First-principles data

r2SCAN predicts that Al₃₅VN₃₆ (aluminum vanadium nitride) (P3m1) has a formation energy of -1.6 eV/atom.
r2SCAN predicts that Zr3SbO8 (P1) has a formation energy of -3.1 eV/atom.
r2SCAN+rVV10 predicts that CoPSe (cobalt phosphoselenide) (Pbca) has a formation energy of -0.5 eV/atom.
HSE06 gives GaVO4 (P-1) a formation energy of -2.2 eV/atom.
r2SCAN gives Ti₂CBi (R3̄m) a formation energy of -0.6 eV/atom.
r2SCAN gives Ca₂MgSeS₂ (P3m1) a formation energy of -2.1 eV/atom.
r2SCAN gives Sc₂InSe (scandium indium selenide) (P6₃/mmc) a formation energy of -1.1 eV/atom.
r2SCAN predicts that intermetallic VWHg (P4/nmm) has a formation energy of 0.1 eV/atom.
r2SCAN predicts that GdNb₁₅C₁₆ (gadolinium niobium carbide) (Im3̄m) has a formation energy of -0.6 eV/atom.
r2SCAN gives CuSc₄Nb₅O₂₀ (copper scandium niobium oxide) (P2/c) a formation energy of -3.1 eV/atom.
r2SCAN predicts that Sc2CBi (R-3m) has a formation energy of -0.8 eV/atom.
r2SCAN+rVV10 gives Mg3NiSbTe2 (R3m) a formation energy of -0.7 eV/atom.